Computed values

LaPt$_2$Zn$_2$ in I4/mmm was studied in r²SCAN, where its density of states within about 0.4 eV of the Fermi energy equals 0.426 states/eV per atom.
SrIn$_5$(100) in Cmmm (4.7 Å thin film) was studied in HISS (remark: doubtful: it includes the strain energy of another functional's geometry), where its surface energy per unit area equals 0.55 J/m².